rhombohedral PdCo (space group R-3m) was studied in revTPSS (remark: not the ground state), where its magnetic moment equals 0.00 μB per atom. Experimentally, PdCo (Fm-3m) has a saturation moment per atom of 1.16 μB (extrapolated to 0 K and infinite field, magnetic induction). A sheet of MoS2 was studied in PET-OMat-S (machine-learned potential), where its lowest optical phonon at the zone centre (negative if imaginary) equals 274.6 cm⁻¹.